We ran r2SCAN on HSE06 geometries on a Mg–Be defect pair (Mg_Ga–Be_Ga) in GaN (charge -1, spin 1/2, about C1 symmetry, nucleus: Ga with 4 N at 1.94 to 1.96 Å, 3.43 Å from the atom with the most spin) (remark: the isotropic part lacks core polarization; in a test radical the isotropic part was over 25% off the all-electron value) and found that its ⁶⁹Ga isotropic hyperfine coupling is -27.8 MHz and its Ga-69 dipolar hyperfine constant A_dip (A∥ = A_iso + 2A_dip) is 0.68 MHz.